Simulation summary

## Sc4SSe3Te2 [R3m], on the lattice of In4SSe3Te2
HISS results
theoretical bandgap energy: 1.76 eV